Calculated properties

rhombohedral TiHfCN (R-3m) | GGA-PBE | density of electronic states g(E) within roughly 0.2 eV on either side of the Fermi level 0.311 states/eV per atom
hexagonal MgSn3 (P6_3/mmc) | GGA-PBEsol | formation energy -0.08 eV per atom
KTaO2S (P4/mmm), at 15 GPa | GW (G₀W₀@PBE) | calculated lowest direct bandgap 1.984 eV
MgZnO2 (R-3m), +1.5% uniaxial strain along [0001] | rigid-ion Morse (force field) | strain energy per atom 1.840 meV atom⁻¹ | σ_uniaxial (tensile > 0) 4.269 GPa